Simulation summary

A vanadium substitutional on Ti in antiferrodistortive strontium titanium trioxide (charge 0, spin 1/2, about C1 symmetry, nucleus: O with 1 V at 1.93 Å, 1 Ti at 1.96 Å and 2 Sr at 2.67 to 2.73 Å, 1.93 Å from the atom with the most spin) was studied in hybrid DFT (HSE06) (remark: some of the distortion may be the host's own), where its oxygen-17 hyperfine interaction tensor eigenvalue closest to zero equals 6.35 MHz, its principal component of A(¹⁷O) with the second-largest magnitude equals -8.27 MHz, its ¹⁷O principal hyperfine coupling constant (largest in magnitude) equals 8.45 MHz and its core-polarization contribution to the ¹⁷O isotropic hyperfine coupling constant equals 1.98 MHz.
The C–S complex (C_Si–S_O) in α-quartz silicon(IV) oxide (charge -1, spin 1/2, about C1 symmetry, nucleus: O with 1 C at 1.33 Å and 1 Si at 1.60 Å, 1.33 Å from the atom with the most spin) was studied in hybrid DFT (HSE06) (remark: a lower, rearranged state exists), where its oxygen-17 hyperfine interaction tensor eigenvalue closest to zero equals -56.2 MHz, its principal component of A(¹⁷O) with the second-largest magnitude equals -57.0 MHz, its ¹⁷O principal hyperfine coupling constant (largest in magnitude) equals -98.8 MHz and its core-polarization contribution to the ¹⁷O isotropic hyperfine coupling constant equals 8.92 MHz.
The Ca–Cl complex (Ca_Al–Cl_O) in alpha-aluminum(III) oxide (R-3c) (charge +1, spin 1/2, about C1 symmetry, nucleus: O with 4 Al at 1.84 to 1.98 Å, 2.76 Å from the atom with the most spin) was studied in hybrid DFT (HSE06), where its oxygen-17 hyperfine interaction tensor eigenvalue closest to zero equals 0.41 MHz, its principal component of A(¹⁷O) with the second-largest magnitude equals 0.44 MHz, its ¹⁷O principal hyperfine coupling constant (largest in magnitude) equals -12.6 MHz and its core-polarization contribution to the ¹⁷O isotropic hyperfine coupling constant equals 3.41 MHz.
Within hybrid DFT (HSE06), a Nb substitutional on Zr in monoclinic zirconium(IV) oxide (charge -1, spin 1, about C1 symmetry, nucleus: O with 2 Zr at 2.01 to 2.09 Å and 1 Nb at 2.13 Å, 2.13 Å from the atom with the most spin) is found to have an oxygen-17 hyperfine interaction tensor eigenvalue closest to zero of 0.60 MHz, a principal component of A(¹⁷O) with the second-largest magnitude of 3.31 MHz, a ¹⁷O principal hyperfine coupling constant (largest in magnitude) of 6.04 MHz and a core-polarization contribution to the ¹⁷O isotropic hyperfine coupling constant of 0.92 MHz.
A Cu substitutional on Hf in tetragonal hafnium(IV) silicate (HfSiO4) (I4_1/amd) (charge -2, spin 1/2, about C2v symmetry, nucleus: O with 1 Si at 1.63 Å and 2 Hf at 2.10 to 2.31 Å, 4.52 Å from the atom with the most spin, mean of 2 alike) was studied in hybrid DFT (HSE06), where its oxygen-17 hyperfine interaction tensor eigenvalue closest to zero equals -1.12 MHz, its principal component of A(¹⁷O) with the second-largest magnitude equals -1.15 MHz, its ¹⁷O principal hyperfine coupling constant (largest in magnitude) equals -2.93 MHz and its core-polarization contribution to the ¹⁷O isotropic hyperfine coupling constant equals 0.38 MHz.
Within hybrid DFT (HSE06), a Ni substitutional on Ti in rutile (titanium(IV) oxide) (charge -2, spin 1, about D2h symmetry, nucleus: O with 2 Ti at 1.87 Å and 1 Ni at 2.04 Å, 2.04 Å from the atom with the most spin, mean of 2 alike) is found to have an oxygen-17 hyperfine interaction tensor eigenvalue closest to zero of -20.0 MHz, a principal component of A(¹⁷O) with the second-largest magnitude of -20.2 MHz, a ¹⁷O principal hyperfine coupling constant (largest in magnitude) of -27.0 MHz and a core-polarization contribution to the ¹⁷O isotropic hyperfine coupling constant of 0.95 MHz.
Within hybrid DFT (HSE06), the Ca–vacancy complex (Ca_Hf–V_O) in monoclinic hafnium(IV) oxide (charge +1, spin 1/2, on the O site with 3 Hf at a mean 2.08 Å, about C1 symmetry, nucleus: O with 4 Hf at 2.14 to 2.24 Å, 2.71 Å from the atom with the most spin) (remark: this charge is never the stable one) is found to have an oxygen-17 hyperfine interaction tensor eigenvalue closest to zero of -0.39 MHz, a principal component of A(¹⁷O) with the second-largest magnitude of -0.47 MHz, a ¹⁷O principal hyperfine coupling constant (largest in magnitude) of -12.3 MHz and a core-polarization contribution to the ¹⁷O isotropic hyperfine coupling constant of 3.01 MHz.
Within hybrid DFT (HSE06), In on Sn's site next to Nb on Sn's site in rutile SnO2 (P42/mnm) (charge +1, spin 1/2, about Cs symmetry, nucleus: O with 2 Sn at 2.16 to 2.18 Å and 1 In at 2.28 Å, with the most spin) is found to have an oxygen-17 hyperfine interaction tensor eigenvalue closest to zero of 78.6 MHz, a principal component of A(¹⁷O) with the second-largest magnitude of 79.8 MHz, a ¹⁷O principal hyperfine coupling constant (largest in magnitude) of -314 MHz and a core-polarization contribution to the ¹⁷O isotropic hyperfine coupling constant of 113 MHz.